Computed values

Crystal	Symmetry	Case	Method	Remark	Result
the reaction H2O* → OH* + H* on Rh(211)	-	-	rev-vdW-DF2	not checked against measurements	reaction energy relative to isolated adsorbed species, without coadsorbate interactions -0.49 eV
GaAs(100)-(2×2), ending in As-S pairs	-	surface Ga atom (bonded to 3 As and S; 1.5 Å below the surface's top heavy atom; one of 8 alike)	HSE06 ΔSCF on r2SCAN+rVV10 geometries	its lab check passed, but had no case like this; its calibration, in a metal, may not carry over	Ga 2p3/2 BE (vs. E_vac, one-point calibration to experiment) 1122.31 eV
clean (0001) surface of Ru	-	reaction MoO2Cl* → MoO2* + Cl* (further dissociation; following MoO2Cl2 → MoO2Cl* + Cl*; the grafted Mo is bonded to three Ru of the surface), 1.01 nm² slab cell	RPBE//r2SCAN+rVV10	not checked against measurements; a higher saddle may lie on the way	reaction barrier 0.86 eV; ΔE‡_rev 0.18 eV
CaGa2	P6_3/mmc	geometry optimized at the r²SCAN level	r²SCAN	-	areal ballistic conductance for transport normal to the (0001) plane 0.0642 ×10¹⁵ S/m²; areal ballistic conductance for transport normal to the (10-10) plane 0.100 ×10¹⁵ S/m²; areal ballistic conductance for transport normal to the (11-20) plane 0.101 ×10¹⁵ S/m²; areal ballistic conductance for transport normal to the (10-11) plane 0.0938 ×10¹⁵ S/m²
amorphous 3:1:2 indium-gallium-zinc oxide	-	O atom (bonded to 1 In, 2 Ga and 1 Zn; 2.96 Å from the defect) at interstitial H (charge +1; as a hydroxyl; nearest metals Zn at 2.3 Å, Zn at 2.3 Å, Zn at 2.5 Å, In at 2.6 Å and In at 2.7 Å)	r²SCAN	not checked against measurements; a learned potential made the glass; without the cell's charged background, about 0.2 eV higher per unit of positive charge; with the core hole its sign may differ	O 1s binding energy shift in the initial-state approximation, relative to the O mean in the pristine film 0.24 eV; initial-state oxygen 1s core-electron binding energy minus that of the same atom without the defect -0.09 eV
TaCl4⁻ + SiH3O dissociation channel of gas-phase TaCl4(OSiH3)⁻	-	-	ωB97M-V//ωB97X-D3(BJ)	not checked against measurements; a ground state's spin is unsure	ΔE of dissociation at 0 K 5.14 eV
InGaZnO4 (IGZO)	P2/m	Li_Zn–H_i complex, Ga and Zn ordered in rows, charge 0, C1 symmetry, local vibrational mode: the 2nd highest of 3, a bend or wag of H across its bond to O	r²SCAN	-	Δω_harm (H→D at the defect) -332.2 cm^-1; harmonic H/D frequency ratio with the defect's H replaced by D 1.372; harmonic isotope shift for ⁷Li → ⁶Li substitution at the defect Li site 3.2 cm^-1
slab model of the monoclinic Hf0.5Zr0.5O2 (011) surface (P21/c, free-standing, 8 cation layers)	-	hafnium and zirconium occupying alternate planes, 1 H2O added to each face of the 38 Å² cell	r2SCAN on r2SCAN+rVV10 geometries	not checked against measurements	E_rel w.r.t. monoclinic P21/c bulk and H2O(g) at 0 K 209.6 meV per cation